tetragonal Ir₄Al₃Si (space group I4/mmm, #139) | r2SCAN meta-GGA | transport spin polarization (negative if minority spins dominate): 0.00 % | smallest principal plasma frequency: 5.25 eV | maximum plasma frequency over all directions: 8.34 eV | ρ × λ: 12.8 10⁻¹⁶ Ω m² | resistivity–mean free path product along the most favorable axis: 7.3 10⁻¹⁶ Ω m² | worst-axis ρλ product: 20.4 10⁻¹⁶ Ω m²
orthorhombic YCu₂Al₅ (space group Immm, #71) | r2SCAN meta-GGA | transport spin polarization (negative if minority spins dominate): 0.00 % | smallest principal plasma frequency: 4.26 eV | maximum plasma frequency over all directions: 5.33 eV | ρ × λ: 17.0 10⁻¹⁶ Ω m² | resistivity–mean free path product along the most favorable axis: 14.1 10⁻¹⁶ Ω m² | worst-axis ρλ product: 20.4 10⁻¹⁶ Ω m²
Heusler Co2MnGa (space group Fm-3m) | r2SCAN meta-GGA | transport spin polarization (negative if minority spins dominate): 37 % | smallest principal plasma frequency: 3.18 eV | maximum plasma frequency over all directions: 3.18 eV | ρ × λ: 15.5 10⁻¹⁶ Ω m² | resistivity–mean free path product along the most favorable axis: 15.5 10⁻¹⁶ Ω m² | worst-axis ρλ product: 15.5 10⁻¹⁶ Ω m²
orthorhombic GdMnAl₄ (space group Cmcm, #63) | r2SCAN meta-GGA | transport spin polarization (negative if minority spins dominate): 0.00 % | smallest principal plasma frequency: 2.15 eV | maximum plasma frequency over all directions: 3.87 eV | ρ × λ: 21.8 10⁻¹⁶ Ω m² | resistivity–mean free path product along the most favorable axis: 13.8 10⁻¹⁶ Ω m² | worst-axis ρλ product: 40.1 10⁻¹⁶ Ω m²
rhombohedral Lu₂MgNi₉ (space group R3m, #160) | r2SCAN meta-GGA | transport spin polarization (negative if minority spins dominate): 0.00 % | smallest principal plasma frequency: 2.33 eV | maximum plasma frequency over all directions: 3.42 eV | ρ × λ: 15.1 10⁻¹⁶ Ω m² | resistivity–mean free path product along the most favorable axis: 13.1 10⁻¹⁶ Ω m² | worst-axis ρλ product: 21.8 10⁻¹⁶ Ω m²
LuCu4Al8 (space group I4/mmm) | r2SCAN meta-GGA | transport spin polarization (negative if minority spins dominate): 0.00 % | smallest principal plasma frequency: 4.43 eV | maximum plasma frequency over all directions: 4.61 eV | ρ × λ: 17.2 10⁻¹⁶ Ω m² | resistivity–mean free path product along the most favorable axis: 15.9 10⁻¹⁶ Ω m² | worst-axis ρλ product: 17.8 10⁻¹⁶ Ω m²
B2 LuIr | r2SCAN meta-GGA | transport spin polarization (negative if minority spins dominate): 0.00 % | smallest principal plasma frequency: 3.91 eV | maximum plasma frequency over all directions: 3.91 eV | ρ × λ: 20.0 10⁻¹⁶ Ω m² | resistivity–mean free path product along the most favorable axis: 20.0 10⁻¹⁶ Ω m² | worst-axis ρλ product: 20.0 10⁻¹⁶ Ω m²
orthorhombic ScWSi (space group Pnma, #62) | r2SCAN meta-GGA | transport spin polarization (negative if minority spins dominate): 0.00 % | smallest principal plasma frequency: 2.47 eV | maximum plasma frequency over all directions: 3.64 eV | ρ × λ: 20.5 10⁻¹⁶ Ω m² | resistivity–mean free path product along the most favorable axis: 14.1 10⁻¹⁶ Ω m² | worst-axis ρλ product: 34.8 10⁻¹⁶ Ω m²